First-principles data

| formula | symmetry | system | measured | functional | remark | result |
|---|---|---|---|---|---|---|
| (110) indium monophosphide surface | - | film thickness 16.9 Å | bulk InP (F-43m): band gap = 1.3 eV (300 K) | PBEsol+D3 | - | calculated band gap 0.9 eV |
| Mg3H2Cl4 | - | (100) film, about 7 Å thick (on the ordered crystal's own axes) | - | PBEsol | - | calculated direct gap Eg,dir 4.400 eV |
| TaMoSe4 | C2/m, No. 12 | - | - | PBE+D3(BJ) | - | mean interlayer distance 6.278 Å |
| TaNb3Bi4 | C2 | - | - | PBE | - | calculated band gap 0.0 eV |
| CoRu | Cmcm | (001) surface, 11.7 Å film | - | PBEsol | - | near-Fermi-level density of states (DOS, window half-width ≈ 0.2 eV) 1.432 states/eV per atom; degree of spin polarisation around EF -0.73 %; largest on-site spin moment 1.274 μ_B |
| rutile (titanium(IV) oxide) | - | (100) facet, film thickness 9.2 Å | TiO2 (rutile, P42/mnm): mean surface energy = 2.2 J/m² (calorimetry) | SevenNet-0 (machine-learned potential) | - | E_surf 0.6 J/m² |
| Zn5STe4 | R3m | Sb substituting for Zn (site 2 of 5), 1 in 20 | - | PBEsol | doubtful: the moment doesn't fit the electron count, so bands are partly filled on this k-mesh | total spin moment per cell 0.783 μ_B; largest on-site spin moment 0.202 μ_B |
| SiGe | P-6m2 | In substituting for Si, 1 in 18 | - | PBE | - | substitution energy E_sub 0.9 eV |
| D022 VAl3 | I4/mmm | (100) surface, 5.7 Å film | - | r2SCAN | - | E_surf 2.1 J/m² |
| α-Si3N4 | P31c | neutral Si vacancy (site 2 of 2), 28-atom cell, N-rich | - | LAK | doubtful: it includes the strain energy of another functional's geometry | formation energy 8.5 eV |
| WSeTe | Cm, No. 8 | neutral V_Te (site 2 of 4), 24-atom supercell, referenced to the pure elements | - | rev-vdW-DF2 | doubtful: it includes the strain energy of another functional's geometry | formation energy 2.9 eV |
| MnB2 | P6/mmm | neutral O interstitial, 24-atom cell | - | PBEsol | - | largest displacement magnitude among host-lattice atoms 0.570 Å |